{"compound": "CsLu2F7", "space_group": "Cmmm", "method": "the learned potential PET-MAD, at its own relaxed structure and not DFT's", "MLIP-relaxed volume [Å³/atom]": 15.66, "MLIP formation energy of the MLIP-relaxed structure [eV per atom]": -4.094, "MLIP hull distance at the MLIP-optimized geometry [meV/atom]": 50}
{"compound": "CsNi3Sn5", "space_group": "P6/mmm", "method": "a learned potential, which relaxed it where DFT didn't", "MLIP-relaxed volume [Å³/atom]": 24.81, "MLIP formation energy of the MLIP-relaxed structure [eV per atom]": -0.273, "MLIP hull distance at the MLIP-optimized geometry [meV/atom]": 35}
{"compound": "LiMn2FeF8", "space_group": "P-1", "method": "the learned potential PET-OMATPES, at its own relaxed structure and not DFT's", "MLIP-relaxed volume [Å³/atom]": 10.91, "MLIP formation energy of the MLIP-relaxed structure [eV per atom]": -2.854, "MLIP hull distance at the MLIP-optimized geometry [meV/atom]": 24}
{"compound": "ZrTiSi", "space_group": "I4/mmm", "method": "the learned potential PET-MAD, at its own relaxed structure and not DFT's", "MLIP-relaxed volume [Å³/atom]": 17.75, "MLIP formation energy of the MLIP-relaxed structure [eV per atom]": -0.816, "MLIP hull distance at the MLIP-optimized geometry [meV/atom]": 19}
{"compound": "PbMn2O6", "space_group": "Fdd2", "method": "a learned potential, which relaxed it where DFT didn't", "MLIP-relaxed volume [Å³/atom]": 12.30, "MLIP formation energy of the MLIP-relaxed structure [eV per atom]": -1.387, "MLIP hull distance at the MLIP-optimized geometry [meV/atom]": 179}
{"compound": "Li2Ti2O5", "space_group": "C2/m", "method": "the learned potential PET-MAD, at its own relaxed structure and not DFT's", "MLIP-relaxed volume [Å³/atom]": 9.81, "MLIP formation energy of the MLIP-relaxed structure [eV per atom]": -3.019, "MLIP hull distance at the MLIP-optimized geometry [meV/atom]": 23}
{"compound": "Mn2O3", "space_group": "C2/c", "method": "a learned potential, which relaxed it where DFT didn't", "MLIP-relaxed volume [Å³/atom]": 10.16, "MLIP formation energy of the MLIP-relaxed structure [eV per atom]": -2.002, "MLIP hull distance at the MLIP-optimized geometry [meV/atom]": 37}
{"compound": "MnAs2O5", "space_group": "C2", "method": "the learned potential PET-OMATPES, at its own relaxed structure and not DFT's", "MLIP-relaxed volume [Å³/atom]": 15.99, "MLIP formation energy of the MLIP-relaxed structure [eV per atom]": -1.488, "MLIP hull distance at the MLIP-optimized geometry [meV/atom]": 53}
{"compound": "CaNi4Si4", "space_group": "Cmcm", "method": "a learned potential, which relaxed it where DFT didn't", "MLIP-relaxed volume [Å³/atom]": 13.92, "MLIP formation energy of the MLIP-relaxed structure [eV per atom]": -0.463, "MLIP hull distance at the MLIP-optimized geometry [meV/atom]": 91}
{"compound": "Rh2In3", "space_group": "I4/mmm", "method": "the learned potential PET-MAD, at its own relaxed structure and not DFT's", "MLIP-relaxed volume [Å³/atom]": 18.34, "MLIP formation energy of the MLIP-relaxed structure [eV per atom]": -0.380, "MLIP hull distance at the MLIP-optimized geometry [meV/atom]": 101}
{"compound": "Ca2CrO4", "space_group": "Fd-3m", "method": "the learned potential PET-OMATPES, at its own relaxed structure and not DFT's", "MLIP-relaxed volume [Å³/atom]": 13.15, "MLIP formation energy of the MLIP-relaxed structure [eV per atom]": -2.706, "MLIP hull distance at the MLIP-optimized geometry [meV/atom]": 158}
{"compound": "LiSbOS", "space_group": "Pna21", "method": "a learned potential, which relaxed it where DFT didn't", "MLIP-relaxed volume [Å³/atom]": 17.85, "MLIP formation energy of the MLIP-relaxed structure [eV per atom]": -1.220, "MLIP hull distance at the MLIP-optimized geometry [meV/atom]": 109}
{"compound": "CsAgPdTe2", "space_group": "P4/nmm", "method": "the learned potential PET-MAD, at its own relaxed structure and not DFT's", "MLIP-relaxed volume [Å³/atom]": 30.70, "MLIP formation energy of the MLIP-relaxed structure [eV per atom]": -0.583, "MLIP hull distance at the MLIP-optimized geometry [meV/atom]": 76}
{"compound": "NiPdP", "space_group": "P4/nmm", "method": "the learned potential PET-OMATPES, at its own relaxed structure and not DFT's", "MLIP-relaxed volume [Å³/atom]": 12.81, "MLIP formation energy of the MLIP-relaxed structure [eV per atom]": -0.493, "MLIP hull distance at the MLIP-optimized geometry [meV/atom]": 10}
{"compound": "WAsTe", "space_group": "R-3m", "method": "a learned potential, which relaxed it where DFT didn't", "MLIP-relaxed volume [Å³/atom]": 21.90, "MLIP formation energy of the MLIP-relaxed structure [eV per atom]": -0.067, "MLIP hull distance at the MLIP-optimized geometry [meV/atom]": 64}
{"compound": "Ba3Pb3V4O16", "space_group": "P1", "method": "a learned potential, which relaxed it where DFT didn't", "MLIP-relaxed volume [Å³/atom]": 15.40, "MLIP formation energy of the MLIP-relaxed structure [eV per atom]": -2.500, "MLIP hull distance at the MLIP-optimized geometry [meV/atom]": 13}
{"compound": "Mn3Rh4Sb3", "space_group": "P-3m1", "method": "a learned potential, which relaxed it where DFT didn't", "MLIP-relaxed volume [Å³/atom]": 17.30, "MLIP formation energy of the MLIP-relaxed structure [eV per atom]": -0.487, "MLIP hull distance at the MLIP-optimized geometry [meV/atom]": -13}
{"compound": "CsAgUSCl4", "space_group": "Ima2", "method": "the learned potential PET-OMATPES, at its own relaxed structure and not DFT's", "MLIP-relaxed volume [Å³/atom]": 27.76, "MLIP formation energy of the MLIP-relaxed structure [eV per atom]": -1.762, "MLIP hull distance at the MLIP-optimized geometry [meV/atom]": 75}
{"compound": "SmHg3", "space_group": "Pm-3m", "method": "a learned potential, which relaxed it where DFT didn't", "MLIP-relaxed volume [Å³/atom]": 23.84, "MLIP formation energy of the MLIP-relaxed structure [eV per atom]": -0.465, "MLIP hull distance at the MLIP-optimized geometry [meV/atom]": 60}
{"compound": "Li5TlS4", "space_group": "Pmm2", "method": "a learned potential, which relaxed it where DFT didn't", "MLIP-relaxed volume [Å³/atom]": 18.36, "MLIP formation energy of the MLIP-relaxed structure [eV per atom]": -1.181, "MLIP hull distance at the MLIP-optimized geometry [meV/atom]": 57}
{"compound": "Cs2CaSn4", "space_group": "C2/c", "method": "a learned potential, which relaxed it where DFT didn't", "MLIP-relaxed volume [Å³/atom]": 41.03, "MLIP formation energy of the MLIP-relaxed structure [eV per atom]": -0.378, "MLIP hull distance at the MLIP-optimized geometry [meV/atom]": 66}
{"compound": "LiMn2N2", "space_group": "P-4m2", "method": "a learned potential, which relaxed it where DFT didn't", "MLIP-relaxed volume [Å³/atom]": 11.93, "MLIP formation energy of the MLIP-relaxed structure [eV per atom]": -0.214, "MLIP hull distance at the MLIP-optimized geometry [meV/atom]": 209}